Computed values

## Ag substituting for Si at the (011) twin boundary in C54 TiSi2, most stable site, one solute atom per 1.13 nm², with a the shortest axis and c the longest
r²SCAN results
nearest Si neighbor distance of the Ag solute: 2.38 angstrom
nearest Ti neighbor distance of the Ag solute: 2.62 angstrom
Bader charge of the Ag solute: -0.66 e
Voronoi volume of the Ag solute: 15.2 Å^3